First-principles data

AlMgNi₂ [P4/mmm, tetragonal] / r²SCAN / near-Fermi-level density of states (DOS, window half-width ≈ 0.2 eV) 0.504 states/eV per atom / mean magnitude of the group velocity on the Fermi surface 4.836 10⁵ m/s / G_Hill 55.80 GPa / Young's modulus E in the Hill approximation 145.5 GPa / elastic stiffness c11 171.4 GPa / elastic stiffness c12 97.88 GPa
Mn₂Ni₃ [R3̄m, rhombohedral], (101̄0) plane strained biaxially by -1.2% / PBEsol (remark: doubtful) / near-Fermi-level density of states (DOS, window half-width ≈ 0.2 eV) 1.562 states/eV per atom / largest single-site spin moment (m_max) 0.454 Bohr magnetons
Ge₂V [P6₂22, hexagonal], (0001) plane strained biaxially by +2% / PBEsol (remark: doubtful: the average over energy may be far from the value at the Fermi level itself, and can even change the other way) / near-Fermi-level density of states (DOS, window half-width ≈ 0.2 eV) 0.608 states/eV per atom
AgAuSc [P4/mmm, tetragonal] / HSE12s / near-Fermi-level density of states (DOS, window half-width ≈ 0.2 eV) 0.299 states/eV per atom
Al₂CuNi₂Pt [Amm2, orthorhombic] / PBEsol / near-Fermi-level density of states (DOS, window half-width ≈ 0.2 eV) 0.434 states/eV per atom / G_Hill 75.43 GPa / Young's modulus E in the Hill approximation 199.1 GPa / Voigt-Reuss-Hill Poisson ratio ν_VRH 0.320 / longitudinal wave velocity of the polycrystalline aggregate 5.442 km/s / polycrystalline transverse sound velocity 2.802 km/s
MoRuCo [P63/mmc], +2.25% uniaxial strain along [1-100], other dimensions held / vdW-DF2 / near-Fermi-level density of states (DOS, window half-width ≈ 0.2 eV) 0.850 states/eV per atom / energy difference ΔE with respect to the unstrained lattice 8.029 meV per atom / σ_uniaxial (tensile > 0) 8.298 GPa
Ag₄In₃Ni [P2/m, monoclinic], (100) plane strained biaxially by +1% / PBEsol / near-Fermi-level density of states (DOS, window half-width ≈ 0.2 eV) 0.328 states/eV per atom / energy difference ΔE with respect to the unstrained lattice 1.319 meV per atom / average in-plane stress (tensile positive) 1.163 GPa
Au₃Nb₅ [P4/mmm, tetragonal] / LDA / near-Fermi-level density of states (DOS, window half-width ≈ 0.2 eV) 0.725 states/eV per atom
NbW₂ [Fd3̄m, cubic] / PBEsol / near-Fermi-level density of states (DOS, window half-width ≈ 0.2 eV) 1.150 states/eV per atom / G_Hill 78.75 GPa / Young's modulus E in the Hill approximation 214.6 GPa / elastic stiffness c11 340.5 GPa / elastic stiffness c12 220.7 GPa / elastic stiffness c44 94.57 GPa
AgLi₄ [I4/m, tetragonal], using the Au₄Ag cell parameters / SOGGA / near-Fermi-level density of states (DOS, window half-width ≈ 0.2 eV) 0.394 states/eV per atom
B2 AlPd / optB88-vdW / near-Fermi-level density of states (DOS, window half-width ≈ 0.2 eV) 0.321 states/eV per atom / mean magnitude of the group velocity on the Fermi surface 10.50 10⁵ m/s
PdPb4 [Ccce] / LDA (VWN) (remark: doubtful) / near-Fermi-level density of states (DOS, window half-width ≈ 0.2 eV) 0.397 states/eV per atom